Simulation summary

crystal, space group, system, method, binding energy from the valence band top [eV], binding energy shift [eV], initial state part of the shift [eV], screening part of the shift [eV]
orthorhombic MgB₂C₂, "Cmce, No. 64", "C 1s level, reference: graphite, in space group 194", r2SCAN, 281.76, -2.64, -2.42, -0.22